Computed values

* LaSiO3F (10-12) surface (space group P-62c, #190): DFT (r2SCAN) surface energy 1.1 J/m2
* GdAg4Cd (210) surface (space group F-43m, #216): DFT (r2SCAN) surface energy 1.1 J/m2
* VW2Mo2 (110) surface (space group C2/m, #12): DFT (r2SCAN) surface energy 3.5 J/m2
* Ti3CO3 (001) surface (space group P2_1/m, #11): DFT (r2SCAN) surface energy 0.8 J/m2